Q: What does r²SCAN ΔSCF on r²SCAN+rVV10 geometries give for a Si atom (in Br3Si; bonded to 3 Br, and to Si of the surface) of reacted SiBr4 (split into Br3Si (on Ni and Si) and Br (on Si)) on clean (010) face of orthorhombic NiSi (Pnma, shortest axis b) (adsorbed at a surface density of 0.89 × 10¹⁴ per cm²) (remark: not checked against measurements; the thin slab distorts; the surface is metastable, as it has a lower form; other products may be lower)?
A: The core-level Si 2p3/2 binding-energy shift (relative to Si bonded to 4 Br in gaseous SiBr4, after adding the adsorbate-free surface's work function) is -3.19 eV, the initial-state part of the Si 2p3/2 shift (relative to Si bonded to 4 Br in gaseous SiBr4, after adding the adsorbate-free surface's work function) is -0.87 eV and the final-state (screening) part of the Si 2p3/2 shift (relative to Si bonded to 4 Br in gaseous SiBr4, after adding the adsorbate-free surface's work function) is -2.32 eV.

Q: What does HSE06 ΔSCF on r²SCAN+rVV10 geometries give for a Si atom (in C8H11O2Si; bonded to 2 O and C, and to 2 O of the surface) of the adsorbed product of the step O-H* + SiPh(OMe)3 → O-SiPh(OMe)2* + MeOH on monoclinic HfO2(-111) hydroxylated to 2.3 bridged and 2.3 terminal OH groups/nm² (adsorbed at a surface density of 0.76 × 10¹⁴ per cm²) (remark: not checked against measurements; the product may have lower forms)?
A: The core-level Si 2p3/2 binding-energy shift (relative to Si bonded to 3 O and C in gaseous SiPh(OMe)3) is -0.37 eV.

Task: estimate the PBEsol ΔSCF on r²SCAN+rVV10 geometries result for a Si atom (in C3H9Si; bonded to 3 C, and to 3 W of the surface) of the adsorbed product of the step SiMe3(NMe2) → SiMe3* + NMe2* on adsorbate-free W (110) facet (adsorbed at a surface density of 0.88 × 10¹⁴ per cm²) (remark: not checked against measurements; the product may have lower forms).
Answer: core-level Si 2p3/2 binding-energy shift (relative to Si bonded to N and 3 C in gaseous SiMe3(NMe2), after adding the adsorbate-free surface's work function) -0.96 eV

Q: What does r²SCAN ΔSCF on r²SCAN+rVV10 geometries give for a Si atom (in H5HfO3Si; bonded to 3 H and O) of the adsorbed product of the step Hf-O-H* + SiH3(NiPr2) → Hf-O-SiH3* + HNiPr2 (earlier: HfCl4 binds at O-H and loses Cl as HCl, then H2O replaces the grafted group's Cl with OH, releasing HCl (three times)) on (101) face of alpha-cristobalite SiO2 carrying 4.9 hydroxyls per square nanometre as single silanols (adsorbed at a surface density of 0.61 × 10¹⁴ per cm²) (remark: not checked against measurements; the product may have lower forms)?
A: The core-level Si 2p3/2 binding-energy shift (relative to Si bonded to 3 H and N in gaseous SiH3(NiPr2)) is 0.70 eV, the initial-state part of the Si 2p3/2 shift (relative to Si bonded to 3 H and N in gaseous SiH3(NiPr2)) is 0.88 eV and the final-state (screening) part of the Si 2p3/2 shift (relative to Si bonded to 3 H and N in gaseous SiH3(NiPr2)) is -0.18 eV.

Q: What does PBEsol ΔSCF on r²SCAN+rVV10 geometries give for a Si atom (bonded to 4 O, and to O of the surface) of intact adsorbed Si(OEt)4 on bare amorphous InGaZnO4 (coverage 0.86 per nm²) (remark: not checked against measurements; one small patch, and a learned potential made the glass; at best metastable, as a reacted form is lower)?
A: The core-level Si 2p3/2 binding-energy shift (relative to Si bonded to 4 O in gaseous Si(OEt)4) is 0.57 eV.

Task: estimate the r²SCAN ΔSCF on r²SCAN+rVV10 geometries result for a Si atom (in C4H12N2Si; bonded to 2 N, and to O and Ru of the surface) of reacted SiH2(NMe2)2 (split into C4H12N2Si (on O and Ru) and 2 × H (on Ru)) on Ru(0001)-p(2×2)-O (θ = 1/4, hcp sites) (adsorbed at a surface density of 0.99 × 10¹⁴ per cm²) (remark: not checked against measurements; other products may be lower).
Answer: core-level Si 2p3/2 binding-energy shift (relative to Si bonded to 2 H and 2 N in gaseous SiH2(NMe2)2, after adding the adsorbate-free surface's work function) -0.69 eV, initial-state part of the Si 2p3/2 shift (relative to Si bonded to 2 H and 2 N in gaseous SiH2(NMe2)2, after adding the adsorbate-free surface's work function) 1.86 eV and final-state (screening) part of the Si 2p3/2 shift (relative to Si bonded to 2 H and 2 N in gaseous SiH2(NMe2)2, after adding the adsorbate-free surface's work function) -2.55 eV

Q: What does PBEsol ΔSCF on r²SCAN+rVV10 geometries give for a Si atom (in ClSi; bonded to Cl, and to O and 2 Ir of the surface) of reacted SiH3Cl (split into ClSi (on Ir and O), 2 × H (on Ir) and OH (with O from the slab, with no bond to the surface)) on (2×2)-O_fcc/Ir(111) at θ_O = 0.25 (adsorbed at a surface density of 0.98 × 10¹⁴ per cm²) (remark: not checked against measurements; other products may be lower)?
A: The core-level Si 2p3/2 binding-energy shift (relative to Si bonded to 3 H and Cl in gaseous SiH3Cl, after adding the adsorbate-free surface's work function) is -1.33 eV.

Task: estimate the r²SCAN ΔSCF on r²SCAN+rVV10 geometries result for a Si atom (in C6H16NSi; bonded to 2 H and N, and to Co and Si of the surface) of reacted SiH3(NiPr2) (split into C6H16NSi (on Co and Si) and H (on Co and Si)) on bare CoSi2(111), ending in a Si-Co-Si trilayer (coverage 0.91 per nm²) (remark: not checked against measurements; other products may be lower).
Answer: core-level Si 2p3/2 binding-energy shift (relative to Si bonded to 3 H and N in gaseous SiH3(NiPr2), after adding the adsorbate-free surface's work function) -1.29 eV, initial-state part of the Si 2p3/2 shift (relative to Si bonded to 3 H and N in gaseous SiH3(NiPr2), after adding the adsorbate-free surface's work function) 1.50 eV and final-state (screening) part of the Si 2p3/2 shift (relative to Si bonded to 3 H and N in gaseous SiH3(NiPr2), after adding the adsorbate-free surface's work function) -2.79 eV

Q: What does PBEsol ΔSCF on r²SCAN+rVV10 geometries give for a Si atom (in SiH2; bonded to 2 H, and to 2 Si and Ti of the surface) of reacted SiH2I2 (split into SiH2 (on Si and Ti) and 2 × I (on Ti)) on bare C54-TiSi2(001) (coverage 0.64 per nm²) (remark: not checked against measurements; the thin slab distorts; the surface is metastable, as it has a lower form; other products may be lower)?
A: The core-level Si 2p3/2 binding-energy shift (relative to Si bonded to 2 H and 2 I in gaseous SiH2I2, after adding the adsorbate-free surface's work function) is -4.61 eV.

Q: What does r²SCAN ΔSCF on r²SCAN+rVV10 geometries give for a Si atom (in C3H9Si; bonded to 3 C, and to Si of the surface) of the adsorbed product of the step Si-H* + SiMe3(NMe2) → Si-SiMe3* + HNMe2 on H-terminated Si(110) (one H per top-layer Si atom) (adsorbed at a surface density of 0.80 × 10¹⁴ per cm²) (remark: not checked against measurements; the product may have lower forms)?
A: The core-level Si 2p3/2 binding-energy shift (relative to Si bonded to N and 3 C in gaseous SiMe3(NMe2)) is -1.29 eV, the initial-state part of the Si 2p3/2 shift (relative to Si bonded to N and 3 C in gaseous SiMe3(NMe2)) is 0.69 eV and the final-state (screening) part of the Si 2p3/2 shift (relative to Si bonded to N and 3 C in gaseous SiMe3(NMe2)) is -1.98 eV.

Q: What does r²SCAN ΔSCF on r²SCAN+rVV10 geometries give for a Si atom (in C3H9Si; bonded to 3 C, and to O of the surface) of the adsorbed product of the step O-H* + SiMe3(NMe2) → O-SiMe3* + HNMe2 on hydroxylated (111)-oriented MgO slab with 13.1 bridged OH groups per nm² (adsorbed at a surface density of 1.09 × 10¹⁴ per cm²) (remark: not checked against measurements; the product may have lower forms)?
A: The core-level Si 2p3/2 binding-energy shift (relative to Si bonded to N and 3 C in gaseous SiMe3(NMe2)) is -1.67 eV, the initial-state part of the Si 2p3/2 shift (relative to Si bonded to N and 3 C in gaseous SiMe3(NMe2)) is -0.92 eV and the final-state (screening) part of the Si 2p3/2 shift (relative to Si bonded to N and 3 C in gaseous SiMe3(NMe2)) is -0.75 eV.

Task: estimate the r²SCAN ΔSCF on r²SCAN+rVV10 geometries result for a Si atom (bonded to 2 F, and to O of the surface) of intact adsorbed SiF2 on hydroxylated (0001) surface of α-Al2O3 with a bridging OH density of 15.3 nm⁻² (adsorbed at a surface density of 0.73 × 10¹⁴ per cm²) (remark: not checked against measurements).
Answer: core-level Si 2p3/2 binding-energy shift (relative to Si bonded to 2 F in gaseous SiF2) -4.02 eV, initial-state part of the Si 2p3/2 shift (relative to Si bonded to 2 F in gaseous SiF2) -2.03 eV and final-state (screening) part of the Si 2p3/2 shift (relative to Si bonded to 2 F in gaseous SiF2) -1.99 eV

Q: What does PBEsol ΔSCF on r²SCAN+rVV10 geometries give for a Si atom (in Cl3Si; bonded to 3 Cl, and to N of the surface) of the adsorbed product of the step N-H* + SiCl4 → N-SiCl3* + HCl on (0001) surface of β-Si3N4 with NH2 and NH coverages of 6.0 and 6.0 nm⁻² (adsorbed at a surface density of 0.67 × 10¹⁴ per cm²) (remark: not checked against measurements; the product may have lower forms)?
A: The core-level Si 2p3/2 binding-energy shift (relative to Si bonded to 4 Cl in gaseous SiCl4) is -2.83 eV.

Task: estimate the PBEsol ΔSCF on r²SCAN+rVV10 geometries result for a Si atom (bonded to 3 H, and to 3 Cu of the surface) of intact adsorbed Si2H6 on bare Cu(111) (coverage 1.14 per nm²) (remark: not checked against measurements; partly dissociated, with a bond stretched by over 18%; at best metastable, as a reacted form is lower).
Answer: core-level Si 2p3/2 binding-energy shift (relative to Si bonded to 3 H and Si in gaseous Si2H6, after adding the adsorbate-free surface's work function) -1.64 eV

Task: estimate the RPBE ΔSCF on r²SCAN+rVV10 geometries result for a Si atom (bonded to 3 H and N) of intact adsorbed SiH3(NiPr2) on Mo(110), with half a layer of O in threefold hollows (2×1) (coverage 0.89 per nm²) (remark: not checked against measurements; at best metastable, as a reacted form is lower).
Answer: core-level Si 2p3/2 binding-energy shift (relative to Si bonded to 3 H and N in gaseous SiH3(NiPr2), after adding the adsorbate-free surface's work function) -0.76 eV

Q: What does RPBE ΔSCF on r²SCAN+rVV10 geometries give for a Si atom (in Br3Si; bonded to 3 Br, and to Ni of the surface) of reacted SiBr4 (split into Br3Si (on Al and Ni) and Br (on Al and Ni)) on bare NiAl(110) (coverage 1.08 per nm²) (remark: not checked against measurements; other products may be lower)?
A: The core-level Si 2p3/2 binding-energy shift (relative to Si bonded to 4 Br in gaseous SiBr4, after adding the adsorbate-free surface's work function) is -3.45 eV.

Q: What does RPBE ΔSCF on r²SCAN+rVV10 geometries give for a Si atom (in C2H6Si; bonded to 2 C, and to 2 Ru of the surface) of reacted SiMe3Cl (split into C2H6Si (on Ru), CH3 (on Ru) and Cl (on Al and Ru)) on clean RuAl(110) (adsorbed at a surface density of 1.00 × 10¹⁴ per cm²) (remark: not checked against measurements; other products may be lower)?
A: The core-level Si 2p3/2 binding-energy shift (relative to Si bonded to 3 C and Cl in gaseous SiMe3Cl, after adding the adsorbate-free surface's work function) is -3.06 eV.

Task: estimate the PBEsol ΔSCF on r²SCAN+rVV10 geometries result for a Si atom (bonded to H and 3 N, and to N of the surface) of intact adsorbed SiH(NMe2)3 on clean TiN(100) (adsorbed at a surface density of 0.86 × 10¹⁴ per cm²) (remark: not checked against measurements; the hole is probably overscreened in this small cell).
Answer: core-level Si 2p3/2 binding-energy shift (relative to Si bonded to H and 3 N in gaseous SiH(NMe2)3, after adding the adsorbate-free surface's work function) -1.11 eV

Task: estimate the RPBE ΔSCF on r²SCAN+rVV10 geometries result for a Si atom (in SiH; bonded to H, and to 3 Rh of the surface) of reacted SiH4 (split into SiH (on Rh) and 3 × H (on Rh)) on adsorbate-free Rh (111) facet (adsorbed at a surface density of 1.01 × 10¹⁴ per cm²) (remark: not checked against measurements; other products may be lower).
Answer: core-level Si 2p3/2 binding-energy shift (relative to Si bonded to 4 H in gaseous SiH4, after adding the adsorbate-free surface's work function) -2.96 eV

Task: estimate the HSE06 ΔSCF on r²SCAN+rVV10 geometries result for a Si atom (in C3H9Si; bonded to 3 C, and to Ge of the surface) of the adsorbed product of the step Ge-H* + SiMe3(NMe2) → Ge-SiMe3* + HNMe2 on Ge(100)-(2×1) with the dangling bond of every dimer atom saturated by one H (adsorbed at a surface density of 0.78 × 10¹⁴ per cm²) (remark: not checked against measurements; the product may have lower forms).
Answer: core-level Si 2p3/2 binding-energy shift (relative to Si bonded to N and 3 C in gaseous SiMe3(NMe2)) -1.37 eV